Computed values

[r²SCAN+rVV10] hydroxylated wurtzite ZnO(0001), with 5.6 bridging OH per nm², etch step *Zn + *OH + HF(g) + NH3(g) → *Zn-F + H2O(g) + NH3(g) (HF turning OH into H2O, with NH3 as the proton's relay), 1.08 nm² cell (remark: the polar slab has an unscreened field; the saddle covers only a later part of the step): change in the cell's outward dipole (at the transition state, from the surface before the step) = -0.27 e Å
[r²SCAN+rVV10] amorphous SiO2 with 4.1 OH per nm², etch step (*O)3SiF + CF2(g) → (*O)2SiF-CF2-*O (CF2 inserting into the Si-O back bond), at a site with one Si that starts bonded to F at 1.58, O at 1.60, O at 1.61 and O at 1.63 Å, whose 1.60 Å bond breaks, 1.45 nm² cell (remark: one patch of a glass that a learned potential made; one site of one small amorphous model; the reference surface relaxed to a lower form; the surface is metastable, as it has a lower form): change in the cell's outward dipole (with the products adsorbed, from the surface before the step) = 0.17 e Å
[r²SCAN+rVV10] Cl/Si0.5Ge0.5(100)-(2×1) at a coverage of one Cl on each dimer atom, etch step (*Ge)(*Si)GeCl2 + HCl(g) → (*Ge)GeCl3 + *SiH (HCl breaking the Ge-Si back bond; once the site has reacted with 1 HCl), at the Ge that starts bonded to Cl at 2.17, Cl at 2.18, Si at 2.41 and Ge at 2.45 Å, whose 2.41 Å bond breaks, 1.22 nm² cell (remark: includes the strain of a crowded layer; one random arrangement of the alloy): change in the cell's outward dipole (at the transition state, from the surface before the step) = 0.05 e Å, Hirshfeld charge of the reacting Si atom (at the transition state) = -0.04 e, Hirshfeld charge of the reacting Ge atom (at the transition state) = 0.26 e, Hirshfeld charge of the reacting Cl atom (at the transition state) = 0.00 e, Hirshfeld charge of the reacting H atom (at the transition state) = 0.00 e, change in the cell's outward dipole (with the products adsorbed, from the surface before the step) = -0.01 e Å
[r²SCAN+rVV10] amorphous Si2N2O with 1.7 × 10¹⁴ NH2/cm², 3.4 × 10¹⁴ OH/cm² and 3.4 × 10¹⁴ NH/cm², etch step (*NH)(*O)Si(OH)2 + H2O(g) → (*NH)Si(OH)3 + *OH (H2O breaking the Si-O back bond, with a neighbouring group of the surface as the proton's relay; once the site has reacted with 1 H2O), at the Si that starts bonded to O at 1.62, O at 1.63, O at 1.66 and N at 1.71 Å, whose 1.66 Å bond breaks, 1.18 nm² cell (remark: its edge-sharing tetrahedra may be unusually reactive; one patch of a glass that a learned potential made; one site of one small amorphous model; the surface is metastable, as it has a lower form): change in the cell's outward dipole (with the products adsorbed, from the surface before the step) = -0.03 e Å
[r²SCAN+rVV10] H-terminated Ge(111) (one H per surface Ge atom), etch step (*Ge)3GeF + HF(g) + NH3(g) → (*Ge)2GeF2 + *GeH + NH3(g) (HF breaking the Ge-Ge back bond, with NH3 as the proton's relay), 1.25 nm² cell: change in the cell's outward dipole (after the step, with any gaseous product gone, from the surface before the step) = -0.12 e Å
[r²SCAN+rVV10] fluorinated anatase TiO2(101) with terminal F at 5.2 per nm² and bridging F at 5.2 per nm², etch step *TiF2 + HF(g) → *TiF2-F + H (on 1 O) (HF splitting its H-F bond), 1.16 nm² cell: change in the cell's outward dipole (with the products adsorbed, from the surface before the step) = 0.00 e Å